Compound	Space group	Functional	Computed electronic band gap [eV]
orthorhombic CaGe₂O₅	Cmce	DFT-HSE06	4.3
orthorhombic Ti₂CdO₅	Cmcm	DFT-HSE06	4.3